Compound  Symmetry  System  Method  Remark  Result
titanium vanadium silicide Ti2VSi3  Amm2, #38  (010) facet, 7.5 Å slab  HISS  -  density of states within about 0.2 eV of the Fermi energy 0.407 states/eV per atom
Ti3B4  C2/m  Cl substituting for B (9-fold site), 1 in 20  DFT-HSE06  -  energy of substitution 3.9 eV
ordered Hf0.4Zr0.6S1.4Se0.6  Cm, #8  atomically thin sheet, layer count 1  GW (G₀W₀@r2SCAN)  -  calculated minimum direct band gap 2.297 eV
ordered Cd0.5Zn0.5O  P2, #3  point defect Al_Zn (site 2 of 2), 1 of 6 replaced  PET-OMAD-S+D3(BJ) (machine-learned potential)  -  energy of substitution -3.8 eV
TaNb3Ni4Pt4  Pmm2  -  optB88-vdW  -  density of states within about 0.4 eV of the Fermi energy 0.673 states/eV per atom
Ba2CaAg2S4  C2/m  (010) surface, 8.1 Å film  DFT-PBEsol  -  specific surface energy 0.9 J m-2
magnesium nickel phosphide MgNi2P2  I4/mmm, #139  point defect Cu_Ni, 1 of 10 replaced  SCAN+rVV10  -  density of states within about 0.4 eV of the Fermi energy 0.377 states/eV per atom
In7GaSe7S  Pm  -  r2SCAN+D3(BJ)  -  lattice parameter a 6.879 Å; lattice parameter b 3.966 Å; c-axis lattice parameter 16.73 Å
francium manganese chloride Fr2MnCl4  I4/mmm, #139  point defect Te_Cl (next to 1 Mn), 1 of 16 replaced  TASK  -  net magnetic moment of the simulation cell (spin only) 1 Bohr magnetons; maximum spin magnetic moment on a single atom 4.633 Bohr magnetons
A15 Mo3Pt  Pm-3n  Pb substituting for Pt, 1 in 8  DFT-PBEsol  -  energy of substitution 2.1 eV
Cr3Cu2S8Sb  R-3m, #166  neutral point defect S_Cu, 28 atoms per supercell  DFT-r2SCAN  -  mean outward NN displacement Δr around the defect 0.178 Å; maximum displacement of a host atom from its unrelaxed position 0.305 Å
cesium sodium zinc sulfide CsNaZnS2  C2/c, #15  (001) facet, 8.2 Å slab  DFT-r2SCAN  -  calculated minimum direct band gap 2.564 eV
indium gallium phosphide InGa6P7  R3, #146  neutral point defect V_P (site 3 of 3), 28-site supercell, all Δμ = 0 relative to the elemental phases  SOGGA  doubtful: it includes the strain energy of another functional's geometry  formation energy 3.2 eV
AsMgPSi  -  slab cut parallel to the (010) plane, ~8 Å thick ({110} of the parent tetragonal lattice), outermost As replaced by Sb  HSE12  -  calculated band gap 1.6 eV
barium gold germanide Ba3Au2Ge4  C2/m, #12  (110) facet, 8.3 Å slab  DFT-r2SCAN  -  density of states within about 0.2 eV of the Fermi energy 0.558 states/eV per atom
CdInPSe  R3m  -  r2SCAN+D4  -  electron effective mass 0.08 m_0